Simulation summary

1. monoclinic BiSb3Se3Te3 [Pm, No. 6]: PBE+D3 (remark: doubtful: it includes the strain energy of another functional's geometry) formation energy -0.22 eV/atom
2. CoNiB2 [Pmn21]: DFT (LDA) (remark: doubtful: it includes the strain energy of another functional's geometry) formation energy -0.38 eV/atom
3. monoclinic CSi5 [C2/m, No. 12]: PET-OMat-S (machine-learned potential) formation energy 0.25 eV/atom
4. orthorhombic GeO4Ti [Cmmm, No. 65]: DFT (PBE) formation energy -2.32 eV/atom
5. monoclinic Ba3CdFe2O6 (barium cadmium iron oxide) [C2/m, No. 12]: DFT (r2SCAN) (remark: doubtful: it includes the strain energy of another functional's geometry) formation energy -2.10 eV/atom
6. monoclinic Ni2PdPtSi4Ti4 [Pm, No. 6]: MACE-MPA-0 (machine-learned potential) formation energy -0.88 eV/atom
7. BrCdCl5Ti, nanosheet: DFT (PBEsol) formation energy -1.38 eV/atom
8. cubic Sr4ZrTi3O12 (strontium zirconium titanium oxide) [Im-3m, No. 229]: SevenNet-0+D3(BJ) (machine-learned potential) formation energy -3.27 eV/atom
9. hexagonal AsB [P6_3/mmc, No. 194], nanosheet, 1-layer-thick film: rev-vdW-DF2 formation energy 0.51 eV/atom
10. rock salt CaTe: LAK (remark: doubtful: it includes the strain energy of another functional's geometry) formation energy -1.72 eV/atom; vs observed: formation enthalpy = -272.1 kJ/mol
11. triclinic As12FeIr2LaMn [P-1, No. 2]: DFT (r2SCAN) (remark: doubtful: it includes the strain energy of another functional's geometry) formation energy -0.50 eV/atom
12. triclinic Cd2HgMg2Se3Te2 [P1, No. 1]: vdW-DF-cx (remark: doubtful: it includes the strain energy of another functional's geometry) formation energy -0.66 eV/atom